Simulation summary

formula	symmetry	case	theory	a-axis lattice constant [Å]	c-axis length [Å]	calculated density [g cm⁻³]	average nearest-neighbor distance ⟨d_NN⟩ [Å]	shortest bond length from Co to its first coordination sphere [Å]	maximum first-shell bond length around cobalt [Å]
CoPt2	I4/mmm	biaxially strained by +2% in the (001) plane	DFT (PBEsol)	2.745	11.04	17.93	2.600	2.600	2.745